crystal; case; functional; remark; log10 of an upper bound on the rate constant in s⁻¹ (300 °C, in 100 Pa of N2)
gas-phase reaction cyclo[CH2CH2CH2CH2CHCH] → cyclo[CH2CH2CHCH2CHCH] + H; -; a collision-limit estimate on PBE0-D3(BJ) with Lindemann falloff; not checked against measurements; -18.3
gas-phase reaction CH3CH(CH3)NH2 → CH3CHNH2 + CH3; -; a collision-limit estimate on ωB97M(2)//PBE0-D3(BJ) with Lindemann falloff; not checked against measurements; -12.5
gas-phase reaction Al(Me-amd)I2 → Al(CH3)I2 + CH3NCNCH3; Me-amd: N,N'-dimethylacetamidinate; transition-state theory on r²SCAN-D4//PBE0-D3(BJ) with Lindemann falloff; "the same calculation in ωB97M-V missed its lab check on main-group rates; the saddle lies below the separated products; a bond opens before this saddle, over an unknown barrier"; -8.2
gas-phase reaction CH3CH(CH3)CH(CH3)CH3 → 2 CH3CHCH3; -; a collision-limit estimate on ωB97M(2)//PBE0-D3(BJ) with Lindemann falloff; not checked against measurements; -11.6
the gas-phase reaction HfF4 → HfF3 + F; -; a collision-limit estimate on PBE0-D3(BJ) with Lindemann falloff; not checked against measurements; -41.6
gas-phase reaction Al(C2H5)2(EtCp) → Al(C2H5)(EtCp) + C2H5; -; a collision-limit estimate on CCSD(T)//PBE0-D3(BJ) with Lindemann falloff; not checked against measurements; -7.0
gas-phase reaction Al(C2H5)I2 → Al(C2H5)I + I; -; a collision-limit estimate on ωB97M-V//PBE0-D3(BJ) with Lindemann falloff; not checked against measurements; -13.4
the gas-phase reaction Mo((CH3)3CN)2(N(CH3)2)2 → Mo((CH3)3CN)(N(CH3)2)2 + (CH3)3CN; -; a collision-limit estimate on ωB97M-V//PBE0-D3(BJ) with Lindemann falloff; "not checked against measurements; a ground state's spin is unsure; a species has a lower, rearranged form; the products need a change of spin"; -21.1